With a constant relaxation time in r2SCAN with spin-orbit coupling, we obtain for 4H-SnS2 (temperature: 600, doping: 20) a CRTA Seebeck coefficient α at an n-type carrier density of 10²⁰ cm⁻³ and 600 K of -200 μV/K and a p-type Seebeck coefficient S (CRTA, p = 10²⁰ cm⁻³, T = 600 K) of 391 μV/K.

Calculations on KCuTe [#194] (temperature: 600, doping: 20) with a constant relaxation time in r2SCAN with spin-orbit coupling yield a CRTA Seebeck coefficient α at an n-type carrier density of 10²⁰ cm⁻³ and 600 K of -115 μV/K and a p-type Seebeck coefficient S (CRTA, p = 10²⁰ cm⁻³, T = 600 K) of 158 μV/K.

With Boltzmann transport at a constant relaxation time (r2SCAN's bands fitted to HSE06's, with spin-orbit coupling), we obtain for Y2SiCl2 [#186] (temperature: 600, bands: hse06, doping: 20) a CRTA Seebeck coefficient α at an n-type carrier density of 10²⁰ cm⁻³ and 600 K of -239 μV/K, a conductivity effective mass at an electron concentration of 10²⁰ cm⁻³ and 600 K of 0.37 m₀, an n-type N_v*K* at 600 K and a carrier density of 10²⁰ cm⁻³ of 7.9, a power factor S²σ at optimal electron doping at 600 K for a relaxation time of 10 fs of 51.3 μW/(cm K²), a maximum n-type power factor along the best axis at 600 K (τ = 10 fs) of 76.8 μW/(cm K²) and an n-type PF_best/PF_worst at 600 K and the optimal doping for the best axis of 160.9.

With a constant relaxation time in r2SCAN, we obtain for As2Te2S [R-3m] (temperature: 600, doping: 20) a CRTA Seebeck coefficient α at an n-type carrier density of 10²⁰ cm⁻³ and 600 K of -240 μV/K and a p-type Seebeck coefficient S (CRTA, p = 10²⁰ cm⁻³, T = 600 K) of 248 μV/K.

Calculations on rhombohedral Sb2Te3 [#166] (temperature: 600, doping: 20) with a constant relaxation time in r2SCAN with spin-orbit coupling yield a CRTA Seebeck coefficient α at an n-type carrier density of 10²⁰ cm⁻³ and 600 K of -144 μV/K and a p-type Seebeck coefficient S (CRTA, p = 10²⁰ cm⁻³, T = 600 K) of 161 μV/K.

With Boltzmann transport at a constant relaxation time (r2SCAN's bands fitted to HSE06's, with spin-orbit coupling), we obtain for LiH [#136] (temperature: 600, bands: hse06, doping: 20) a CRTA Seebeck coefficient α at an n-type carrier density of 10²⁰ cm⁻³ and 600 K of -121 μV/K, a conductivity effective mass at an electron concentration of 10²⁰ cm⁻³ and 600 K of 0.46 m₀, an n-type N_v*K* at 600 K and a carrier density of 10²⁰ cm⁻³ of 1.1, a power factor S²σ at optimal electron doping at 600 K for a relaxation time of 10 fs of 8.9 μW/(cm K²), a maximum n-type power factor along the best axis at 600 K (τ = 10 fs) of 11.1 μW/(cm K²) and an n-type PF_best/PF_worst at 600 K and the optimal doping for the best axis of 2.5.

With a constant relaxation time in r2SCAN with spin-orbit coupling, we obtain for KSnAs [#186] (temperature: 600, doping: 20) a CRTA Seebeck coefficient α at an n-type carrier density of 10²⁰ cm⁻³ and 600 K of -190 μV/K and a p-type Seebeck coefficient S (CRTA, p = 10²⁰ cm⁻³, T = 600 K) of 159 μV/K.

With Boltzmann transport at a constant relaxation time (r2SCAN's bands fitted to HSE06's, with spin-orbit coupling), we obtain for Sr2PdH4 [#62] (temperature: 600, bands: hse06, doping: 20) a CRTA Seebeck coefficient α at an n-type carrier density of 10²⁰ cm⁻³ and 600 K of -250 μV/K, a conductivity effective mass at an electron concentration of 10²⁰ cm⁻³ and 600 K of 0.81 m₀, an n-type N_v*K* at 600 K and a carrier density of 10²⁰ cm⁻³ of 2.7, a power factor S²σ at optimal electron doping at 600 K for a relaxation time of 10 fs of 26.4 μW/(cm K²), a maximum n-type power factor along the best axis at 600 K (τ = 10 fs) of 40.6 μW/(cm K²) and an n-type PF_best/PF_worst at 600 K and the optimal doping for the best axis of 6.4.

With a constant relaxation time in r2SCAN with spin-orbit coupling, we obtain for PtUO4 [#12] (temperature: 600, doping: 20) a CRTA Seebeck coefficient α at an n-type carrier density of 10²⁰ cm⁻³ and 600 K of -434 μV/K and a p-type Seebeck coefficient S (CRTA, p = 10²⁰ cm⁻³, T = 600 K) of 350 μV/K.

Calculations on SrNd3ON3 [#123] (temperature: 600, doping: 20) with a constant relaxation time in r2SCAN with spin-orbit coupling yield a CRTA Seebeck coefficient α at an n-type carrier density of 10²⁰ cm⁻³ and 600 K of -97 μV/K and a p-type Seebeck coefficient S (CRTA, p = 10²⁰ cm⁻³, T = 600 K) of 236 μV/K.

With a constant relaxation time in r2SCAN with spin-orbit coupling, we obtain for HgUO4 [#166] (temperature: 600, doping: 20) a CRTA Seebeck coefficient α at an n-type carrier density of 10²⁰ cm⁻³ and 600 K of -452 μV/K and a p-type Seebeck coefficient S (CRTA, p = 10²⁰ cm⁻³, T = 600 K) of 383 μV/K.

Calculations on PbTe [P63/mmc] (temperature: 600, bands: hse06, doping: 20) with Boltzmann transport at a constant relaxation time (r2SCAN's bands fitted to HSE06's, with spin-orbit coupling) yield a CRTA Seebeck coefficient α at an n-type carrier density of 10²⁰ cm⁻³ and 600 K of -118 μV/K, a conductivity effective mass at an electron concentration of 10²⁰ cm⁻³ and 600 K of 0.19 m₀, an n-type N_v*K* at 600 K and a carrier density of 10²⁰ cm⁻³ of 4.1, a power factor S²σ at optimal electron doping at 600 K for a relaxation time of 10 fs of 21.9 μW/(cm K²), a maximum n-type power factor along the best axis at 600 K (τ = 10 fs) of 24.4 μW/(cm K²) and an n-type PF_best/PF_worst at 600 K and the optimal doping for the best axis of 1.2.

With a constant relaxation time in r2SCAN with spin-orbit coupling, we obtain for K3Cu3As2 [#166] (temperature: 600, doping: 20) a CRTA Seebeck coefficient α at an n-type carrier density of 10²⁰ cm⁻³ and 600 K of -233 μV/K and a p-type Seebeck coefficient S (CRTA, p = 10²⁰ cm⁻³, T = 600 K) of 318 μV/K.

With Boltzmann transport at a constant relaxation time (r2SCAN's bands fitted to HSE06's, with spin-orbit coupling), we obtain for NaLi3H4 [#123] (temperature: 600, bands: hse06, doping: 20) a CRTA Seebeck coefficient α at an n-type carrier density of 10²⁰ cm⁻³ and 600 K of -215 μV/K, a conductivity effective mass at an electron concentration of 10²⁰ cm⁻³ and 600 K of 0.42 m₀, an n-type N_v*K* at 600 K and a carrier density of 10²⁰ cm⁻³ of 4.7, a power factor S²σ at optimal electron doping at 600 K for a relaxation time of 10 fs of 34.3 μW/(cm K²), a maximum n-type power factor along the best axis at 600 K (τ = 10 fs) of 51.2 μW/(cm K²) and an n-type PF_best/PF_worst at 600 K and the optimal doping for the best axis of 65.2.

With a constant relaxation time in r2SCAN with spin-orbit coupling, we obtain for SrMgSbH [#156] (temperature: 600, doping: 20) a CRTA Seebeck coefficient α at an n-type carrier density of 10²⁰ cm⁻³ and 600 K of -223 μV/K and a p-type Seebeck coefficient S (CRTA, p = 10²⁰ cm⁻³, T = 600 K) of 170 μV/K.

With a constant relaxation time in r2SCAN with spin-orbit coupling, we obtain for kesterite-type Cu2ZnSiTe4 (temperature: 600, doping: 20) a CRTA Seebeck coefficient α at an n-type carrier density of 10²⁰ cm⁻³ and 600 K of -141 μV/K and a p-type Seebeck coefficient S (CRTA, p = 10²⁰ cm⁻³, T = 600 K) of 169 μV/K.